Simulation summary

pyrochlore-type lanthanum zirconate, point defect Cl$_{\mathrm{O}}$ (next to 4 La), 1 out of 28 / SevenNet-l3i5 (machine-learned potential) / substitution energy: 4.76 eV
rhombohedral ordered GeS$_{0.25}$Se$_{0.5}$Te$_{0.25}$ (space group R3m), point defect As$_{\mathrm{Se}}$ (site 1 of 2), 1 out of 8 / PET-OMat-S (machine-learned potential) / substitution energy: 0.74 eV